Calculated properties

gaseous EtSH, name: ethanethiol by ωB97X-D3(BJ) → Hirshfeld charge on the CH3 group 0.01 e, Hirshfeld charge on the CH2 group 0.01 e, Hirshfeld charge on the SH group -0.02 e
gas-phase reaction SnHBr3 → SnBr3 + H by ωB97M-V//PBE0-D3(BJ) → bond dissociation enthalpy at 298 K 280.8 kJ/mol, Gibbs energy of reaction at 298 K and 1 bar 245 kJ/mol, Gibbs energy of reaction at 500 K and 1 bar 221 kJ/mol, Gibbs energy of reaction at 700 K and 1 bar 197 kJ/mol
CCCHCC(a) → CCHCC(a) + C(a) on the ruthenium (10-11) surface by harmonic transition-state theory on optB88-vdW//rev-vdW-DF2 (remark: the same calculation in rev-vdW-DF2 missed its lab check on barriers) → log10 of the forward rate constant in s⁻¹ (200 °C) 3.0, log10 of the forward rate constant in s⁻¹ (300 °C) 4.7, log10 of the forward rate constant in s⁻¹ (400 °C) 6.0, log10 of the backward rate constant in s⁻¹ (300 °C, per site at unit coverages) -1.2
La_Hf–V_O pair at the 180° domain wall lying in the (100) plane of the polar o-phase (Pca2₁) of Hf<sub>0.5</sub>Zr<sub>0.5</sub>O<sub>2</sub>, with the tetragonal pattern reversed and the polar layers in register, cations ordered in planes that alternate along c, charge +1, defect at (0, 0, 0) and (-0.25, -0.25, 0.25) of the non-polar parent's cell, 3-fold O site, one defect per 51 Å² of wall, wall moving with oxygen crossing the cation plane by r²SCAN on r²SCAN+rVV10 geometries (remark: not checked against measurements) → barrier for the same area of wall without the defect 0.105 eV
hybrid organosilica glass (SiCOH) with CH<sub>2</sub> substituted for one in four bridging oxygens (simulation cell Si<sub>32</sub>C<sub>16</sub>O<sub>48</sub>H<sub>32</sub>), one Ne atom, bottleneck geometry for a single cell: centre to nearest atom of the empty glass 1.85 Å, shortest guest–glass separation Ne···H 2.07 Å by r²SCAN on r²SCAN+rVV10 geometries (remark: not checked against measurements; the glass is a bond-switching model) → barrier to permeation (highest point of the easiest path through the glass, relative to the free gas) 0.12 eV, barrier to diffusion (highest point of the easiest path through the glass, relative to the lowest site) 0.16 eV
amorphous-phase InGaZnO<sub>4</sub>, In atom (bonded to 5 O; 2.78 Å from the defect) at an O vacancy (charge +2; the missing O was bonded to 2 In, 1 Ga and 1 Zn; nearest metals Ga at 2.1 Å, In at 2.4 Å, Zn at 2.6 Å, In at 2.8 Å and Zn at 3.2 Å) by r2SCAN meta-GGA (remark: such values missed their lab check, which had only other elements; a learned potential made the glass; includes a lasting rearrangement of the glass) → quadrupole coupling C_Q of ¹¹⁵In 366 MHz, field-gradient asymmetry η 0.38
wurtzite BeO (space group P63mc), Zn on Be's site, neutral by HSE06 hybrid DFT → on-site force constant of Zn (softest direction) 19.0 eV/Å², on-site force constant of Zn (intermediate direction) 20.1 eV/Å², on-site force constant of Zn (stiffest direction) 20.1 eV/Å²
amorphous phase of In-Ga-Zn-O with 10:1:1 cation stoichiometry, Zn atom (bonded to 4 O; 3.41 Å from the defect) at an O vacancy (charge +2; the missing O was bonded to 4 In; nearest metals In at 2.1 Å, In at 2.4 Å, In at 2.6 Å, In at 2.6 Å and Zn at 3.4 Å) by LAK on r²SCAN geometries (remark: such values missed their lab check; a learned potential made the glass; the sign means little, as η is near 1) → quadrupole coupling C_Q of ⁶⁷Zn -25.6 MHz
a-SiO<sub>2</sub> with an OH site density of 4.1 sites/nm², reaction [C6H4N3]* + MoO2Cl2 → Cl* + [C6H4N3]MoO2Cl at a full inhibitor layer of benzotriazole (bound by benzotriazole + OH* → C6H4N3* + H2O; 2.1 per nm²), A = 1.45 nm², P = 10 Pa by transition-state theory on rev-vdW-DF2//r²SCAN+rVV10 (remark: not checked against measurements; an unconfirmed saddle; one patch of a glass that a learned potential made; the slab has a lower form; with estimated vibrations) → log10 of the net rate per site in s⁻¹, ignoring competing reactions (250 °C) -4.9, log10 of the net rate per site in s⁻¹, ignoring competing reactions (400 °C) -3.9, log10 of the net rate per site in s⁻¹, ignoring competing reactions (550 °C) -3.2
Pca2_1 HfO<sub>2</sub> (010) slab in vacuum (6 cation layers), top and bottom surfaces each with 1 adsorbed HCl per 26 Å² cell, polar direction c by LDA on r²SCAN+rVV10 geometries (remark: not checked against measurements; sensitive to the arrangement of H) → magnitude of the difference between its faces' vacuum levels 0.00 eV
Mo (space group No. 229), pair of substitutional aluminum (replacing molybdenum) and interstitial carbon atoms, 108-site supercell, pair separation 1.90 Å, 4 common host neighbors, C coordinated by 5 Mo by r2SCAN meta-GGA (remark: not checked against measurements; the interaction reaches far, so further shells and periodic images may matter) → binding energy (positive if they attract) 0.456 eV
beta-Si<sub>3</sub>N<sub>4</sub>, S<sub>N</sub>, charge -2, spin 1/2, on the N site with 3 Si at a mean 1.74 Å, about C1 symmetry, nucleus: Si with 4 N at 1.71 to 1.75 Å, 3.04 Å from the atom with the most spin by r²SCAN on HSE06 geometries (remark: this charge is never the stable one) → net spin on the atom (in its Voronoi cell) 0.019 electrons